TiN (titanium nitride) (space group F-43m); PET-OMat-S (machine-learned potential); G_VRH 73.02 GPa; aggregate Young's modulus Y (VRH) 195.1 GPa; ΔE relative to the B1 phase 296.6 meV/atom [experiment: TiN (Fm-3m): shear modulus 173 GPa (Brillouin scattering), Young's modulus 340 GPa]
NaBi2 (space group Fd-3m); PET-OMAD-S (machine-learned potential); G_VRH 8.12 GPa; aggregate Young's modulus Y (VRH) 22.57 GPa; elastic stiffness c11 39.49 GPa; elastic stiffness c12 31.28 GPa; elastic stiffness c44 12.79 GPa; Poisson's ratio (Voigt–Reuss–Hill average) 0.389
rutile titanium dioxide; r2SCAN; G_VRH 119.8 GPa; aggregate Young's modulus Y (VRH) 307.1 GPa; energy relative to the C2/m phase 12.62 meV/atom; Poisson's ratio (Voigt–Reuss–Hill average) 0.282 [experiment: shear modulus 112.44 GPa (rutile, single crystal, 298 K, Hill average from single-crystal constants, ultrasonic pulse), Young's modulus 283 GPa (rutile, ceramic), Poisson's ratio 0.281 (rutile, single crystal, 298 K, Hill average from single-crystal constants, Brillouin scattering)]
GaSbO4 (gallium antimonate) (space group P3_121); SevenNet-0 (machine-learned potential); G_VRH 13.14 GPa; aggregate Young's modulus Y (VRH) 33.56 GPa; elastic stiffness c11 33.29 GPa; elastic stiffness c12 16.45 GPa; elastic stiffness c13 17.53 GPa; elastic stiffness c33 67.07 GPa